DFT results

Formula	System	Theory	Isotropic ¹¹B hyperfine coupling constant [MHz]	¹¹B anisotropic hyperfine constant b (A∥ = a + 2b) [MHz]	¹¹B nuclear quadrupole coupling eQV_zz/h [MHz]	N↑ − N↓ in the atom's Voronoi cell [electrons]
zinc blende BN	B on the N site, charge -1, spin 1/2, about C3v symmetry, nucleus: B with 4 B at 1.60 to 1.73 Å, part of the defect and with the most spin	PBEsol on HSE06 geometries	15.7	29.6	3.45	0.330